At the DFT-r2SCAN level, TiTa3 in #65 shows a G-modulus of 45 GPa and a Young modulus of 125 GPa.
At the DFT-r2SCAN level, HfAs2 in Pnma shows a mean atomic volume of 18.7 A^3/atom.
At the HSE06+D3 level, Bi2AlS4Cl in P21/m shows a computed lowest direct bandgap of 2.25 eV, a computed band gap with SOC of 1.43 eV, a density ρ of 5.06 g/cm³ and an energy relative to the most stable decomposition products of 100 meV atom⁻¹.
At the r2SCAN, against HSE06's band edges level, the Cl_{i} defect in ZrMoO5 in #15 shows a donor ionisation energy (EC − ED) of 1.77 eV, an acceptor ionization energy of 1.81 eV and a min(ET − EV, EC − ET) for the deepest defect level of 1.77 eV.